Crystal; Space group; Functional; Result
rhombohedral Co₂NiSn₂; #160; PET-OMat-S (machine-learned potential); ΔEf 0.2 eV per atom
La2SnSe; P4/mmm; r2SCAN+SOC; V/N 32 Å^3/atom